formula & space group & method & cell volume per atom [A^3/atom] \\
\hline
SnTiCd$_2$O$_6$ & No. 146 & BLYP & 13 \\
MgCaH$_4$ & No. 11 & MACE-MPA-0 (machine-learned potential) & 11 \\